{"compound": "GdPt3", "space_group": "Pm-3m", "method": "r2SCAN", "modulus of elasticity in shear [GPa]": 71, "E [GPa]": 189}
{"compound": "NaSmCoWO6", "space_group": "P21", "method": "r2SCAN+U+rVV10", "modulus of elasticity in shear [GPa]": 65, "E [GPa]": 171}